Simulation summary

PBEsol predicts that BaSrPCl in R3m (remark: doubtful) has a hole mass (harmonic mean over directions) of 0.838 m_e.
mBJ predicts that Sr₃Ga₂O₆ in I4/mmm has a hole mass (harmonic mean over directions) of 1.276 m_e.
PBEsol gives ordered K₁.₅Li₀.₅O in Ibam (remark: doubtful) a hole mass (harmonic mean over directions) of 3.997 m_e.
r2SCAN gives YSc₂In₃Te₄S₂ in C2 a hole mass (harmonic mean over directions) of 0.342 m_e and a highest zone-centre vibration of the computed cell of 275.9 cm⁻¹.
AM05 gives MgGeO₃ (magnesium metagermanate) in C2/m a hole mass (harmonic mean over directions) of 2.872 m_e.
r²SCAN+SOC predicts that Cu₂AlBSe₄ in I4̄ has a hole mass (harmonic mean over directions) of 0.445 m_e.
SCAN+rVV10 predicts that GaSbO₄ (gallium antimonate) in C2/m (remark: doubtful) has a hole mass (harmonic mean over directions) of 6.037 m_e.
r2SCAN predicts that SrRuHgH₆ in R3m has a hole mass (harmonic mean over directions) of 3.695 m_e.
PBEsol gives CaMgPH in R3̄m a hole mass (harmonic mean over directions) of 0.358 m_e, a shear modulus (Hill average) of 38.93 GPa, a Young's modulus (Hill average) of 93.80 GPa, an elastic constant C11 of 112.7 GPa and an elastic constant C12 of 36.19 GPa.
TASK predicts that ordered KCaAs₀.₅P₀.₅ in P4̄m2 (remark: doubtful) has a hole mass (harmonic mean over directions) of 1.821 m_e.
HISS predicts that ordered CdGeP₁.₅As₀.₅ in C2 has a hole mass (harmonic mean over directions) of 0.213 m_e, a shear modulus (Hill average) of 42.36 GPa, a Young's modulus (Hill average) of 107.6 GPa, a Poisson's ratio (Hill average) of 0.270, a longitudinal speed of sound in a polycrystal of 5.234 km/s and a transverse speed of sound in a polycrystal of 2.937 km/s.
vdW-DF-cx gives ordered Cd₀.₂₅Hg₀.₂₅Zn₀.₅Te in P4̄2m a hole mass (harmonic mean over directions) of 0.107 m_e.
HSE06+D3(BJ) gives Mg2V2IBr7 in Cm (remark: not the ground state) a hole mass (harmonic mean over directions) of 2.080 m_e, a shear modulus (Hill average) of 14.27 GPa, a Young's modulus (Hill average) of 35.89 GPa, a highest zone-centre vibration of the computed cell of 289.5 cm⁻¹, a largest spin moment on one atom of 2.707 μB and an energy of mixing from MgVI4 and MgVBr4 in the P2/m structure of 6.446 meV/atom.
PBEsol predicts that ordered CuAlS₀.₅Te₁.₅ in C2 has a hole mass (harmonic mean over directions) of 0.287 m_e, a shear modulus (Hill average) of 27.35 GPa, a Young's modulus (Hill average) of 71.84 GPa, a Poisson's ratio (Hill average) of 0.313, a longitudinal speed of sound in a polycrystal of 4.455 km/s and a transverse speed of sound in a polycrystal of 2.322 km/s.
r2SCAN gives MgLa₂SiO₆ in C2/m a hole mass (harmonic mean over directions) of 1.718 m_e.
OFR2 gives ordered In₀.₈Al₀.₂P₀.₈Sb₀.₂ in Imm2 (remark: doubtful) a hole mass (harmonic mean over directions) of 0.148 m_e.
r2SCAN predicts that HfZr₂PbO₈ in I4̄2m (remark: doubtful: two programs disagree under PBEsol) has a hole mass (harmonic mean over directions) of 3.616 m_e.
r²SCAN+D3(BJ)-ATM predicts that Rb2Li2ThO4 in C2/m (remark: doubtful) has a hole mass (harmonic mean over directions) of 3.918 m_e.
PBEsol gives LiAg₃I₄ in I4̄2m a hole mass (harmonic mean over directions) of 0.511 m_e, a shear modulus (Hill average) of 5.77 GPa, a Young's modulus (Hill average) of 16.14 GPa, an elastic constant C11 of 30.58 GPa and an elastic constant C12 of 24.20 GPa.
HISS gives Ag2CdGeTe4 in I-4 a hole mass (harmonic mean over directions) of 0.249 m_e.
LDA gives In₅AlP₄As₂ in P3m1 (remark: doubtful: the gap is so narrow that the bands may be inverted) a hole mass (harmonic mean over directions) of 0.077 m_e.
r2SCAN predicts that CuInAl₂Ga₂O₈ in Imm2 (remark: doubtful: the gap is so narrow that the bands may be inverted) has a hole mass (harmonic mean over directions) of 4.429 m_e.
WC gives MgPbP₂O₈ in C2/m (remark: doubtful) a hole mass (harmonic mean over directions) of 2.051 m_e.
SCAN predicts that Sr₂Ge (distrontium germanide) in Fm3̄m has a hole mass (harmonic mean over directions) of 0.611 m_e.
r2SCAN predicts that AcScTeO₆ in P312 has a hole mass (harmonic mean over directions) of 1.651 m_e.
r2SCAN predicts that K2CaPbBr6 in R3 has a hole mass (harmonic mean over directions) of 2.924 m_e.
vdW-DF2 predicts that ScNbS₄ in P2/c has a hole mass (harmonic mean over directions) of 0.298 m_e.
MVS gives AgAuCdSiS₄ in I4̄ a hole mass (harmonic mean over directions) of 0.995 m_e.
r²SCAN+D3(BJ) predicts that In₂PbBr₆ in R3 has a hole mass (harmonic mean over directions) of 1.339 m_e.
HSE12 predicts that Cs₂CaTeS in Ima2 has a hole mass (harmonic mean over directions) of 1.106 m_e and a highest zone-centre vibration of the computed cell of 288.0 cm⁻¹.
LDA gives ordered CsLaZn₀.₅Cd₀.₅Te₃ in Amm2 a hole mass (harmonic mean over directions) of 0.455 m_e.
r²SCAN+D3(BJ)-ATM predicts that Fr2K2OCl2 in I4/mmm has a hole mass (harmonic mean over directions) of 1.731 m_e.